Calculated properties

Within r2SCAN+rVV10, the etch step *Al + *NH + HF(g) + H2O(g) → *Al-F + *NH-H + H2O(g) (HF splitting its H-F bond over Al and NH, with H2O as the proton's relay) on slab of AlN(101̄0) with one NH₂ adsorbed at each top-layer Al site and one H at each top-layer N site (in-plane cell area of 0.93 nm²) (remark: other bonds change too) is found to have a ZPVE term in ΔE_r (sep. reactants → sep. products) of 0.14 eV. The etch step (*Ge)2(*GeH)Ge(OH) + H2O(g) + NH3(g) → (*Ge)2Ge(OH)2 + *GeH2 + NH3(g) (H2O breaking the Ge-Ge dimer bond, with NH3 as the proton's relay) on Ge(100)-(2×1), with one H on each dimer atom (1.28 nm² cell) was studied in r2SCAN+rVV10 (remark: other bonds change too), where its ZPVE term in ΔE_r (sep. reactants → sep. products) equals -0.01 eV.